Simulation summary

Pd₂Zn₂Zr (space group P4/mbm, no. 127) was studied in MACE-MPA-0 (machine-learned potential), where its elastic constant C44 equals 49.06 GPa, its Poisson's ratio (Voigt–Reuss–Hill average) equals 0.349, its polycrystalline longitudinal elastic wave velocity vl equals 4.563 km s⁻¹, its transverse acoustic velocity vT in polycrystalline form equals 2.196 km s⁻¹ and its ΘD (elastic) equals 291.4 K.
A lanthanum-on-calcium substitution (La_{Ca}) in CaO₅V₂ (space group Pmmn, no. 59) (1 in 4) was studied in hybrid DFT (HSE06) (remark: doubtful), where its largest single-site spin moment (m_max) equals 1.229 μ_B.
A tin-on-gallium substitution (Sn_{Ga}) in CuGa₂Ir₂MnTi₂ (space group P4̄m2, no. 115) (1 in 8) was studied in OFR2, where its density of states within about 0.4 eV of the Fermi energy equals 0.354 states/eV per atom.
Within HSEsol+SOC, a BaPt₃(112̄0) slab (space group R3̄m, no. 166) (6.8 Å film) is found to have a density of states within about 0.2 eV of the Fermi energy of 0.565 states/eV per atom.